Calculations on Au$_5$Ag (space group #187) with HSE yield a DOS within ~0.2 eV of E$_F$ of 0.258 states/eV per atom. With r²SCAN, we obtain for Sm2SbO2 (space group I4/mmm) a ΔE$_f$ of -2.6 eV atom⁻¹. Calculations on GeSbF$_5$ (space group #15) with GGA-PBEsol (remark: doubtful) yield a hole effective mass m$_h$* harmonically averaged over directions of 0.630 m_e. With PET-OMat-S (machine-learned potential), we obtain for Mg$_2$Cd$_3$HgSe$_6$ (space group #156) (remark: without LO-TO splitting) a highest Γ-point phonon frequency of 291 1/cm. With GGA-PBEsol, we obtain for Cu2ZnSnS2Te2 (space group Fmm2) (at 4 GPa) a mean atomic volume of 22 Å^3/atom. Calculations on Cu$_2$HgSnSTe$_3$ (space group #8) (pressurized to 3 GPa) with HSE (remark: doubtful) yield a calculated band gap of 0.6 eV. Calculations on KSbTe$_2$ (space group #166) with GGA-PBEsol yield a calculated lowest direct bandgap of 1.168 eV. Calculations on In$_3$BP$_4$ (space group #160) with PET-MAD-S 1.6 (machine-learned potential) yield a ΔE$_f$ of -0.1 eV atom⁻¹.